DFT results

We ran optB88-vdW//rev-vdW-DF2 on the elementary step SiCl(CH₃)₃* + * → Si(CH₃)₃* + Cl* on Mo(110) (remark: the same calculation in rev-vdW-DF2 missed its lab check) and found that its energy barrier for the surface reaction from the adsorbed initial state is 0.42 eV and its E_TS relative to the gas-phase reactant is -0.34 eV.

We ran HSE06-D3(BJ)//r2SCAN+rVV10 on the reaction O-H* + Ru(EtCp)(NC4H4) → O-Ru(EtCp)* + pyrrole (Ru(EtCp)(NC4H4) = (ethylcyclopentadienyl)(pyrrolyl)ruthenium) at a full inhibitor layer of acetic acid (bound by AcOH + OH* → C2H3O2* + H2O; 3.4 per nm²) on a-SiO₂ (4.1 OH/nm²) (1.45 nm² surface unit cell) (remark: not checked against measurements; one patch of a glass that a learned potential made; the separated products may be too high; the slab has a lower form) and found that its reaction energy from the separated reactants to the separated products is 1.04 eV.

We ran transition-state theory on r2SCAN+rVV10 on the reaction O-H* + RuCpEt(CO)2 → O-Ru(C5H5)(CO)2* + C2H6 (RuCpEt(CO)2 = dicarbonyl(cyclopentadienyl)(ethyl)ruthenium) on OH/NH-covered β-Si₃N₄(0001), with 6.0 OH nm⁻² and 6.0 NH nm⁻² (1.50 nm² periodic slab, gas held at 10 Pa) (remark: this method missed its lab check on sticking probabilities; the slab has a lower form) and found that its log10 of the site-normalised net rate (s⁻¹) at 150 °C, parallel reactions not considered is -8.7, its log10 of the site-normalised net rate (s⁻¹) at 250 °C, parallel reactions not considered is -7.2, its log10 of the site-normalised net rate (s⁻¹) at 350 °C, parallel reactions not considered is -6.3 and its log10 of the site-normalised net rate (s⁻¹) at 450 °C, parallel reactions not considered is -5.5.

When interstitial O at the Σ5 (310)[001] symmetric tilt grain boundary in L12 Al3Sc (one solute atom per 1.06 nm²) is calculated with r²SCAN (remark: not checked against measurements), the solute-induced change in the work of separation per solute atom in the Rice-Wang model, lowest-energy site on either fracture surface (negative = embrittling) is -1.02 eV, the ΔW_sep per unit area with the solute on its preferred fracture surface, at the most stable site is -0.15 J/m² and the solute segregation energy to the free surface of Al₃Sc, interstitial bulk reference, most favourable site on either fracture surface (negative favours segregation) is -1.94 eV.

When gaseous GeMeI (name: iodo(methyl)germanium) is calculated with PBE0-D3(BJ)//ωB97X-D3(BJ) (remark: not checked against measurements; probably a little low, as the bonds to iodine come out too short), the vertical electron affinity (VEA) is 1.11 eV and the vertical photodetachment energy of the anion is 1.39 eV.

When the etch reaction Ir(s) + Hacac(g) → Ir(acac)(g) + 0.5 H2(g) of bulk Ir crystal [Fm-3m] is calculated with RPBE//r2SCAN+rVV10 (remark: only r2SCAN+rVV10 has a lab check's verdict), the ΔE_rxn per atom removed (overall reaction) is 4.94 eV.

We ran a collision-limit estimate on r2SCAN-D4//PBE0-D3(BJ) on the gas-phase reaction Ru(CO)4(PEt3) → Ru(CO)3(PEt3) + CO (remark: not checked against measurements) and found that its log10 of the upper-bound first-order rate constant (s⁻¹) in the high-pressure limit at 200 °C is 0.8, its log10 of the upper-bound first-order rate constant (s⁻¹) in the high-pressure limit at 300 °C is 3.8 and its log10 of the upper-bound first-order rate constant (s⁻¹) in the high-pressure limit at 400 °C is 5.9.

We ran PBEsol ΔSCF on r2SCAN+rVV10 geometries on a C atom (bonded to H, 2 C and Ru; one of 5 alike) of intact adsorbed Ru(EtCp)2 on pristine Ru(0001) (coverage 0.99 × 10¹⁴ cm⁻²) (remark: its lab check passed, but had no case like this; at best metastable, as a reacted form is lower; the hole is probably overscreened in this small cell; a charge-transfer final state, so the main line may lie higher) and found that its C 1s BE (vs. E_F, one-point calibration to experiment) is 285.25 eV.

We ran ωB97M-V//r2SCAN+rVV10 on the reaction [C4H9O3P]H* + Hf(NMe2)4 → [C4H9O3P]Hf(NMe2)3* + HNMe2 (Hf(NMe2)4 = tetrakis(dimethylamido)hafnium) at a full inhibitor layer of butylphosphonic acid (bound by BuPO3H2 + OH* → PC4H10O3* + H2O; 3.3 per nm²), less one molecule per cell, on a-HfO₂ (6.7 OH/nm²) (1.19 nm² surface unit cell) (remark: not checked against measurements; from a constrained structure, not a true saddle; one patch of a glass that a learned potential made; the top may be a constrained point on the way into the layer; the true top may be higher) and found that its apparent barrier (transition state vs. separated reactants) is -0.64 eV and its activation barrier relative to the adsorbed state is 0.44 eV.

We ran HSE on Ag on a lattice site (Ag_Si) in Si (spin state with total moment 2 μB for defect charge +1 and 1 μB for defect charge 0) (remark: the spin is unsure; such energies were too low in their lab check) and found that its classical (Franck-Condon) emission energy for radiative electron capture at charge +1 is 0.76 eV, its vertical photoionisation energy for electron release from charge state 0 is 0.94 eV, its vertical transition energy for radiative hole capture, initial charge state 0 is 0.20 eV and its vertical valence-band-to-defect transition energy, initial charge +1 is 0.37 eV.

We ran r2SCAN-D4//ωB97X-D3(BJ) on the gas-phase ion-pair formation e⁻ + Ru(PhEt)(dmbd) → Ru(dmbd)⁻ + PhEt⁺ + e⁻ (PhEt: ethylbenzene, dmbd: 2,3-dimethylbutadiene) (remark: not checked against measurements) and found that its 0 K thermochemical threshold energy is 11.16 eV.

When a Ga atom (bonded to 5 O at 1.87 to 1.99 Å) in amorphous In-Ga-Zn oxide (In:Ga:Zn = 4:2:3) (defect-free, quenched sample 6) is calculated with r2SCAN with semicore states (remark: such values missed their lab check; a learned potential made the glass), the ⁷¹Ga C_Q is 15.8 MHz.